vdW-DF3-opt2 gives ordered Mn2In0.5Al0.5 in Cmmm an electronic DOS in a window of about ±0.2 eV centered on the Fermi energy of 0.999 states/eV per atom.
GGA-PBEsol predicts that C49 zirconium disilicide has an electronic DOS in a window of about ±0.2 eV centered on the Fermi energy of 0.230 states/eV per atom.
WC gives WMo8 in I4/mmm an electronic DOS in a window of about ±0.2 eV centered on the Fermi energy of 0.613 states/eV per atom.
LDA (VWN) predicts that Zn3CoN in P4/mmm has an electronic DOS in a window of about ±0.2 eV centered on the Fermi energy of 0.448 states/eV per atom, a spin polarization near the Fermi level of -2.27 % and a largest local magnetic moment (spin contribution) of 0.427 μB.
rVV10 predicts that RhCu in Pm-3m has an electronic DOS in a window of about ±0.2 eV centered on the Fermi energy of 1.186 states/eV per atom, a Fermi velocity averaged over the Fermi surface of 3.302 10⁵ m/s, a spin polarization near the Fermi level of -41.54 %, a Voigt–Reuss–Hill shear modulus of 45.47 GPa, a Hill-averaged Young's modulus of 125.5 GPa and a C11 of 184.1 GPa.
GGA-PBEsol gives Ca2YS3 in P-3m1 an electronic DOS in a window of about ±0.2 eV centered on the Fermi energy of 0.215 states/eV per atom.
HISS predicts that Pd3Ge in Pm-3m has an electronic DOS in a window of about ±0.2 eV centered on the Fermi energy of 0.235 states/eV per atom and a Fermi velocity averaged over the Fermi surface of 3.237 10⁵ m/s.
r2SCAN+SOC predicts that HfSc2Au in P4/mmm has an electronic DOS in a window of about ±0.2 eV centered on the Fermi energy of 0.854 states/eV per atom and a Fermi velocity averaged over the Fermi surface of 2.918 10⁵ m/s.
GGA-PBEsol predicts that Cr6AlGaN2 in Fm-3m has an electronic DOS in a window of about ±0.2 eV centered on the Fermi energy of 1.003 states/eV per atom, a Voigt–Reuss–Hill shear modulus of 126.8 GPa, a Hill-averaged Young's modulus of 327.0 GPa, a C11 of 517.6 GPa, a C12 of 130.5 GPa and a C44 of 94.87 GPa.
vdW-DF2 gives LaAuZn3 in I4mm an electronic DOS in a window of about ±0.2 eV centered on the Fermi energy of 0.718 states/eV per atom.
DFT-LDA gives NbRhSb in F-43m an electronic DOS in a window of about ±0.2 eV centered on the Fermi energy of 1.409 states/eV per atom and a Fermi velocity averaged over the Fermi surface of 2.109 10⁵ m/s.
r2SCAN-L predicts that Y4MgAg in P4/mmm has an electronic DOS in a window of about ±0.2 eV centered on the Fermi energy of 1.647 states/eV per atom.